Simulation summary

Task: estimate the PBEsol result for the (100) surface of Ta2WB2 (P4/mbm) (12.1 Å film).
Answer: N(E) within ~0.2 eV of E_F 0.472 states/eV per atom

Q: What does PBEsol give for C2GeSi8Sn5 (I-42m, tetragonal) (remark: doubtful: the cell and its end members may not have kept one structure)?
A: The alloy formation enthalpy from the P-4m2 parent compounds Si4CGe3 and Si4CSn3 is 12.45 meV per atom.

Q: What does r2SCAN give for the (0001) surface plane of Au2Mg4Pd (R-3m, rhombohedral) (thickness t = 7.3 Å)?
A: The mean nearest-neighbour distance is 2.740 Å, the slab thickness d between the centres of the outermost atoms is 5.444 Å and the shortest interatomic distance is 2.722 Å.

Task: estimate the PET-OMAD-S (machine-learned potential) result for a zinc substitutional on silver in Ag2Ba3Pd7 (C2/m, monoclinic) (on 1 of 6 sublattice sites).
Answer: substitutional energy -0.79 eV